## two-atom system of uncharged P and Cs in free space, lowest-energy state found, with respect to the isolated atoms
scalar-relativistic PBE0 results
remark: not checked against measurements
interaction energy at a separation of 2 Å: 2.322 eV
interaction energy at a separation of 2.2 Å: 0.699 eV
interaction energy at a separation of 2.4 Å: -0.038 eV
interaction energy at a separation of 2.6 Å: -0.817 eV

## an isolated pair of neutral Na and Cr atoms, lowest electronic state found, relative to the separate atoms
scalar-relativistic LDA results
remark: not checked against measurements
interaction energy at a separation of 0.15 Å: 9234.3 eV
interaction energy at a separation of 0.2 Å: 5261.2 eV
interaction energy at a separation of 0.25 Å: 3291.2 eV
interaction energy at a separation of 0.3 Å: 2222.8 eV
interaction energy at a separation of 0.35 Å: 1562.9 eV
interaction energy at a separation of 0.4 Å: 1084.3 eV